{"formula": "2H-NbSe2", "xc": "GGA-PBE", "remark": "doubtful", "average DOS within approximately ±0.4 eV of the Fermi level [states/eV per atom]": 0.715}